First-principles data

Sc3Se2S (No. 71), +1% uniaxial strain along [001] by HSE06 → calculated E_gap 0.00 eV
Sn2Ge4Si3C3 (No. 8) by HSE06 → atomic volume 17.9 Å³ per atom
ordered Hg0.5Zn0.5Se0.75Te0.25 (No. 5) by r2SCAN → calculated E_gap 0.40 eV
MgY3C (Pm-3m), +1% uniaxial strain along [110] by AM05 → DOS near EF (about ±0.2 eV) 1.382 states/eV per atom, elastic strain energy 0.590 meV/atom, uniaxial tensile stress (negative in compression) 0.895 GPa
AlB3N4 (No. 215), -1% uniaxial strain along [110] by PET-OMAD-S+D3(BJ) (machine-learned potential) → elastic strain energy 1.273 meV/atom, uniaxial tensile stress (negative in compression) -6.105 GPa
Mo2VC2 (No. 166), on the lattice of Ta2VC2 by MS1 → calculated E_gap 0.00 eV
ordered Rb2Sn0.5Ge1.5SbBi (No. 8) by PET-OMat-S+D3(BJ) (machine-learned potential) → polycrystalline shear wave velocity 1.596 km s⁻¹, Debye temperature derived from elastic moduli 160.3 K
Al2CO (No. 122) by PBEsol → compression modulus 160 GPa
Hf3NbN4 (No. 47) by MACE-MPA-0 (machine-learned potential) (remark: without LO-TO splitting) → highest Γ-point phonon frequency 494 cm-1
ordered Bi2Te2Se0.5S0.5 (No. 10) by HSE06 → calculated E_gap 0.74 eV
Mo2CSi (No. 44) by LDA → atomic volume 11.6 Å³ per atom
Sr3InO (No. 221) by HSE06 → DOS near EF (about ±0.2 eV) 0.409 states/eV per atom